When an ordered monolayer of the thiol C11H22S (R-SH → RS* + ½ H2, R = undec-10-enyl) on bare RuAl(110) is calculated with rev-vdW-DF2 (remark: not checked against measurements; r2SCAN+rVV10's magnetism here may be an artefact; a small difference, which magnifies errors), the incremental reaction energy per added molecule (3.19 → 3.99 nm⁻², negative if exothermic) is -3.5 eV and the incremental reaction energy per added molecule (3.99 → 5.32 nm⁻², negative if exothermic) is -2.2 eV.

We ran BEEF-vdW on rev-vdW-DF2 geometries on an ordered monolayer of the carboxylic acid C11H5F17O2 (R-COOH → RCOO* + ½ H2, R = 1H,1H,2H,2H-perfluorodecyl) on clean iridium (111) surface (remark: not checked against measurements; a thicker slab probably binds a little more strongly; a small difference, which magnifies errors) and found that its incremental reaction energy per added molecule (2.24 → 2.62 nm⁻², negative if exothermic) is -2.3 eV and its incremental reaction energy per added molecule (2.62 → 3.14 nm⁻², negative if exothermic) is -1.4 eV.

We ran BEEF-vdW on rev-vdW-DF2 geometries on an ordered monolayer of the phosphonic acid C4H11O3P (R-PO(OH)2 → RPO3H* + ½ H2, R = butyl) on clean (100) facet of TiC (remark: not checked against measurements; a small difference, which magnifies errors) and found that its incremental reaction energy per added molecule (3.06 → 3.57 nm⁻², negative if exothermic) is -1.4 eV and its incremental reaction energy per added molecule (3.57 → 4.29 nm⁻², negative if exothermic) is -1.4 eV.

When an ordered monolayer of the thiol C8H18S (R-SH → RS* + H*, R = octyl, H* on a surface anion) on bare monoclinic ZrO2(001) is calculated with r2SCAN+rVV10 on rev-vdW-DF2 geometries (remark: not checked against measurements; the surface may rebuild to a lower form; a small difference, which magnifies errors; at one density or more, includes a rearrangement of the surface), the incremental reaction energy per added molecule (2.48 → 3.73 nm⁻², negative if exothermic) is -2.3 eV.

When an ordered monolayer of the phosphonic acid C11H25O4P (R-PO(OH)2 → RPO3H* + ½ H2, R = 11-hydroxyundecyl) on clean tantalum (110) surface is calculated with BEEF-vdW on rev-vdW-DF2 geometries (remark: not checked against measurements; a small difference, which magnifies errors), the incremental reaction energy per added molecule (3.72 → 4.35 nm⁻², negative if exothermic) is -5.2 eV and the incremental reaction energy per added molecule (4.35 → 5.21 nm⁻², negative if exothermic) is -0.6 eV.

We ran r2SCAN+rVV10 on rev-vdW-DF2 geometries on an ordered monolayer of the thiol C11H24OS (R-SH → RS* + ½ H2, R = 11-hydroxyundecyl) on clean gold (111) surface (remark: not checked against measurements; without the metal adatoms that real thiolates bind; without the herringbone reconstruction; a small difference, which magnifies errors) and found that its incremental reaction energy per added molecule (3.92 → 4.58 nm⁻², negative if exothermic) is -1.7 eV and its incremental reaction energy per added molecule (4.58 → 5.49 nm⁻², negative if exothermic) is -1.1 eV.

When an ordered monolayer of the thiol C4H10S (R-SH → RS* + H*, R = butyl, H* on a surface anion) on bare tetragonal SrTiO3(001), TiO2-ended is calculated with optB88-vdW on rev-vdW-DF2 geometries (remark: not checked against measurements; a small difference, which magnifies errors; at one density or more, protons moved, so the layer isn't quite the equation's product), the incremental reaction energy per added molecule (3.30 → 4.95 nm⁻², negative if exothermic) is -1.6 eV.

When an ordered monolayer of the phosphonic acid C11H25O4P (R-PO(OH)2 → RPO3H* + ½ H2, R = 11-hydroxyundecyl) on clean platinum (111) surface is calculated with optB88-vdW on rev-vdW-DF2 geometries (remark: not checked against measurements; a small difference, which magnifies errors; at one density or more, includes a rearrangement of the surface), the incremental reaction energy per added molecule (4.28 → 5.00 nm⁻², negative if exothermic) is -2.6 eV.

When an ordered monolayer of the phosphonic acid C12H27O3P (R-PO(OH)2 → RPO3H* + H*, R = dodecyl, H* on a surface anion) on clean (100) facet of MgO is calculated with optB88-vdW on rev-vdW-DF2 geometries (remark: not checked against measurements; a small difference, which magnifies errors), the incremental reaction energy per added molecule (3.25 → 3.79 nm⁻², negative if exothermic) is -4.0 eV.

We ran rev-vdW-DF2 on an ordered monolayer of the phosphonic acid C10H6F17O3P (R-PO(OH)2 → RPO3* + H2, R = 1H,1H,2H,2H-perfluorodecyl) on clean (110) facet of NiAl (remark: not checked against measurements; a small difference, which magnifies errors) and found that its incremental reaction energy per added molecule (2.47 → 2.89 nm⁻², negative if exothermic) is -3.1 eV and its incremental reaction energy per added molecule (2.89 → 3.46 nm⁻², negative if exothermic) is -2.8 eV.

We ran BEEF-vdW on rev-vdW-DF2 geometries on an ordered monolayer of the sulfonic acid C12H26O3S (R-SO3H → RSO3* + H*, R = dodecyl, H* on a surface anion) on unpassivated (110) face of rutile-structured GeO2 (remark: not checked against measurements; sensitive to the slab's thickness; a small difference, which magnifies errors) and found that its incremental reaction energy per added molecule (2.80 → 3.74 nm⁻², negative if exothermic) is -0.8 eV.

When an ordered monolayer of the thiol C6HF5S (R-SH → RS* + H*, R = pentafluorophenyl, H* on a surface anion) on unpassivated (110) face of rutile-structured TiO2 is calculated with optB88-vdW on rev-vdW-DF2 geometries (remark: not checked against measurements; sensitive to the slab's thickness; a small difference, which magnifies errors), the incremental reaction energy per added molecule (2.09 → 2.61 nm⁻², negative if exothermic) is -0.3 eV.

We ran rev-vdW-DF2 on an ordered monolayer of the carboxylic acid C7H6O2 (R-COOH → RCOO* + H*, R = phenyl, H* on a surface anion) on bare Ga2O3(010) in its β phase (remark: not checked against measurements; the uncoated surface has a lower, rebuilt form; a small difference, which magnifies errors) and found that its incremental reaction energy per added molecule (1.46 → 2.91 nm⁻², negative if exothermic) is -2.4 eV and its incremental reaction energy per added molecule (2.91 → 4.37 nm⁻², negative if exothermic) is -2.4 eV.

When an ordered monolayer of the amine C8H19N (R-NH2 → RNH2*, R = octyl) on bare Mo2N(001) in its β phase is calculated with r2SCAN+rVV10 on rev-vdW-DF2 geometries (remark: not checked against measurements; r2SCAN+rVV10's magnetism here may be an artefact; the uncoated surface has a lower, rebuilt form; a small difference, which magnifies errors), the incremental reaction energy per added molecule (3.69 → 5.54 nm⁻², negative if exothermic) is -1.5 eV.

When an ordered monolayer of the amine C18H39N (R-NH2 → RNH2*, R = octadecyl) on clean (110) facet of RuO2 is calculated with rev-vdW-DF2 (remark: not checked against measurements; r2SCAN+rVV10's magnetism here may be an artefact; a small difference, which magnifies errors; at one density or more, without spin, though the layer may be magnetic), the incremental reaction energy per added molecule (2.55 → 3.40 nm⁻², negative if exothermic) is -2.8 eV and the incremental reaction energy per added molecule (3.40 → 5.10 nm⁻², negative if exothermic) is -1.6 eV.

We ran r2SCAN+rVV10 on rev-vdW-DF2 geometries on an ordered monolayer of the aminosilane C8H21NSi (O-H* + R-SiMe2(NMe2) → O-SiMe2R* + HNMe2, R = butyl) on Si(111), with one OH on each top Si atom (remark: not checked against measurements; a small difference, which magnifies errors) and found that its incremental reaction energy per added molecule (2.23 → 2.61 nm⁻², negative if exothermic) is -1.0 eV and its incremental reaction energy per added molecule (2.61 → 3.13 nm⁻², negative if exothermic) is 0.9 eV.